Simulation summary

| Crystal | System | Functional | Remark | Partial charge of the reacting Ru atom at the transition state from Bader analysis [e] | Partial charge of the reacting C atom at the transition state from Bader analysis [e] | Partial charge of the reacting H atom at the transition state from Bader analysis [e] |
|---|---|---|---|---|---|---|
| bare Ru(0001) | reaction HfCp2Me2 → C12H15Hf* + H* (by C-H scission; HfCp2Me2 = bis(cyclopentadienyl)dimethylhafnium) at a full inhibitor layer of 3-hexyne (bound by hexyne → C6H9* + ½ H2; 3.2 per nm²), 1.57 nm² cell | r²SCAN+rVV10 | the inhibitors move aside, over an unknown barrier | 0.11 | -0.27 | 0.01 |